Calculated properties

Crystal	Symmetry	System	Theory	Remark	Result
Sc3As2S	Immm	-	r2SCAN+rVV10	-	shear modulus of elasticity 68 GPa; E 166 GPa
Ca3SnN3	R-3, #148	-	r2SCAN	-	mean atomic volume 18.4 Å³ per atom
beta-Ag3VO4	-	-	r2SCAN+rVV10	-	total magnetic moment per atom 0.00 μB per atom
NaHoSe2	R-3m	-	HSE06	4f levels left out	calculated E_g^dir 3.74 eV; calculated SOC-corrected band gap 2.52 eV
chalcopyrite CuGaS2	I-42d	-	r2SCAN+rVV10	-	enthalpy of formation -0.71 eV per atom
Ga4SnSb2Te	I-42m, #121	-	HSE06	-	N_v*K* (electrons, HSE06) 0.9; HSE06 conduction-band effective mass in the light-mass direction 0.04 mₑ; largest principal electron effective mass (HSE06) 0.04 mₑ; minimum vertical separation between the two lowest conduction bands near the CBM (HSE06) 0.12 eV; assured electron complexity factor (HSE06) 0.9; assured electron density-of-states effective mass (HSE06) 0.04 mₑ
NiAs-type CuSn	-	-	r2SCAN with the coupling to phonons	-	r2SCAN Sommerfeld coefficient 1.97 mJ/(mol K²)
La3Pd2Sn3	Cmcm, #63	(0 4 1)-oriented surface	r2SCAN	-	γ_surf 0.87 J m⁻²
PbGe3	P-4m2, #115	-	r2SCAN+rVV10	-	intermediate principal plasma energy normalized to the largest 1; flat-surface absorptance averaged over the solar spectrum 54 %; visible light transmittance of a film 10 nm thick 29 %; plasmonic quality factor −ε_1/ε_2 at 1550 nm 0.00; reflectance (1550 nm) 51 %; variation of reflectance R with polarisation at 1550 nm 4 points
Pb2Bi2O2S3	C2/m	-	strained cells' levels (r2SCAN, without spin-orbit coupling)	-	deformation potential Ξ of the conduction band 3.5 eV
Y2InSn3	Amm2, #38	-	r2SCAN	-	spin polarization of the current (negative for minority spin) 0.00 %; ω_p,min over all directions 4.08 eV; maximum directional plasma frequency ω_p,max 5.37 eV; resistivity scaling figure of merit ρ_0 × λ 16.5 10⁻¹⁶ Ω m²; ρ_0λ along the optimal transport axis 12.4 10⁻¹⁶ Ω m²; ρλ along the worst axis 20.6 10⁻¹⁶ Ω m²
Gd2Cl3	C2/m, #12	-	r2SCAN	-	compression modulus 28 GPa
Mg3MnNi8	R3m, #160	-	r2SCAN	the magnetic order is undecided	maximum on-site magnetic moment 4.04 Bohr magnetons; volume magnetization μ_0M 0.57 T; magnitude of the spin polarisation of the Fermi-level density of states 51 %; energy by which FM order is favored over the best competing order 2 meV per magnetic atom
Ca2In2O5	Pnma, #62	-	r2SCAN	-	total magnetic moment per atom 0.00 μB per atom
C14 ZrAl2	P63/mmc, #194	-	r2SCAN	-	intermediate principal plasma energy normalized to the largest 0.84; flat-surface absorptance averaged over the solar spectrum 43 %; visible light transmittance of a film 200 nm thick 0.00 %; plasmonic quality factor −ε_1/ε_2 at 555 nm 0.00; reflectance (555 nm) 54 %; variation of reflectance R with polarisation at 555 nm 5 points
Hf3Ni3Sb4	I-43d	-	r2SCAN	-	crystal density 10.76 g/cm3; energy above the lowest-energy combination of other phases 47 meV atom⁻¹; atomisation energy per atom 4.93 eV per atom
CuGeSiP3	Cc	-	r2SCAN+rVV10	-	compression modulus 100 GPa
Zr5Ga2C3	R-3m, #166	-	r2SCAN	-	total magnetic moment per atom 0.00 μB per atom
Tm2Au2In	P4/mbm, #127	-	r2SCAN	-	smallest eigenvalue of the plasma frequency tensor 3.18 eV; intermediate principal plasma energy normalized to the largest 0.55
Sr2SbCl	R-3m, #166	-	r2SCAN	-	total magnetic moment per atom 0.00 μB per atom
GdRhTe	F-43m	-	r2SCAN, at 300 K with vibrations	-	equilibrium volume at 300 K (r2SCAN + phonons) 23.61 Å³ per atom
Ba2Pd	Pnma	-	r2SCAN+rVV10	-	total magnetic moment per atom 0.00 μB per atom
hexagonal GeSb4Te7	P-3m1, #164	(10-13)-oriented surface	r2SCAN+D4	-	γ_surf 0.34 J m⁻²
MgNi4O8	R-3m, #166	gap: own, wavelength: 589, thickness: 500	r2SCAN+U with independent particles and r2SCAN+U's gap, at long wavelengths	-	independent-particle refractive index in the long-wavelength limit 2.876; static birefringence Δn (IPA) 0.558